With r2SCAN+rVV10, we obtain for Ca₃Mg₂Cu₂Sb₄ (calcium magnesium copper antimonide) [P-3m1, trigonal] (at a temperature of 600 K) a lattice thermal conductivity along the a axis within a single 100 nm grain of 1.5 W m-1 K-1, a lattice thermal conductivity along the b axis within a single 100 nm grain of 1.5 W m-1 K-1 and a single-grain lattice thermal conductivity κl (c axis, 100 nm grain) of 0.68 W m-1 K-1.
Calculations on Cr₂TeO₆ [P4₂/mnm, tetragonal] with r2SCAN+U and HSE06 yield a maximum polar-mode LO frequency ωLO of 811 cm⁻¹.